1. gaseous RuMeCl2, name: dichloro(methyl)ruthenium: ωB97M-V without VV10//ωB97X-D3(BJ) permanent electric dipole moment 1.06 D